Computed values

hexagonal BN(0001) on tetragonal SrAu2O4(112), lattice match 2; r2SCAN+rVV10 with HSE06 band edges; valence-band offset (BN minus SrAu2O4) 0.902 eV; conduction-band offset (BN minus SrAu2O4) 3.29 eV
rock-salt LiF(100) on tetragonal Ba2CaWO6(110); r2SCAN+rVV10 with HSE06 band edges; valence-band offset (LiF minus Ba2CaWO6) -3.40 eV; conduction-band offset (LiF minus Ba2CaWO6) 4.21 eV